{"compound": "YSc3Cu4", "space_group": "P4/mmm", "system": "neutral vacant Sc site (Va_Sc) (site 3 of 3), 32-atom cell", "method": "DFT (LDA)", "density of states within about 0.4 eV of the Fermi level [states/eV per atom]": 0.848}
{"compound": "Pt3Se4", "space_group": "R-3m", "system": "I dopant on a Se site (I_Se) (site 2 of 2), 1 in 16", "method": "DFT (LDA)", "density of states within about 0.4 eV of the Fermi level [states/eV per atom]": 0.332}
{"compound": "PtGaSi", "space_group": "P4/nmm", "system": "neutral Pt-on-Si antisite defect (Pt_Si), 24-atom cell", "method": "DFT-r2SCAN", "density of states within about 0.4 eV of the Fermi level [states/eV per atom]": 0.348}
{"compound": "BaNi2Ge", "space_group": "P63/mmc", "system": "As substituting for Ge, 1 in 8", "method": "DFT-HSE06", "density of states within about 0.4 eV of the Fermi level [states/eV per atom]": 0.509}
{"compound": "Mg2AlNb6C3", "space_group": "Cm", "method": "r2SCAN+SOC", "density of states within about 0.4 eV of the Fermi level [states/eV per atom]": 0.421, "energy of mixing from MgNb2C and AlNb2C in the R3m structure [meV/atom]": 0.841}
{"compound": "Y2Sc6O", "space_group": "Fm-3m", "method": "DFT (LDA)", "density of states within about 0.4 eV of the Fermi level [states/eV per atom]": 1.485}
{"compound": "V2MoAu", "space_group": "P4/mmm", "system": "neutral vacant vanadium site (Va_V), 32-atom cell", "method": "mBEEF", "density of states within about 0.4 eV of the Fermi level [states/eV per atom]": 1.055}
{"compound": "Y5Ru4Ga", "space_group": "P4/mmm", "system": "neutral vacant Y site (Va_Y) (8-fold site), 40-atom cell", "method": "DFT-HSE06", "density of states within about 0.4 eV of the Fermi level [states/eV per atom]": 0.524}
{"compound": "ZrPd14In", "space_group": "P4/mmm", "system": "neutral Pd vacancy (site 5 of 5), 32-atom cell", "method": "TM", "density of states within about 0.4 eV of the Fermi level [states/eV per atom]": 1.020}
{"compound": "Sc3SnCN", "space_group": "P-3m1", "method": "DFT-r2SCAN", "density of states within about 0.4 eV of the Fermi level [states/eV per atom]": 0.342}
{"compound": "Ca3Ir2B", "space_group": "C2/c", "system": "neutral Ca vacancy (3-fold site), 24-atom cell", "method": "r2SCAN+SOC", "density of states within about 0.4 eV of the Fermi level [states/eV per atom]": 0.401}
{"compound": "6R-TaS2", "space_group": "R3m", "system": "Te dopant on a S site (Te_S) (site 1 of 4), 1 in 16", "method": "r2SCAN+D3(BJ)", "remark": "doubtful: the cells may differ in a second way, such as a distortion that only some of them made, so their differences needn't come from the stated change", "density of states within about 0.4 eV of the Fermi level [states/eV per atom]": 0.480}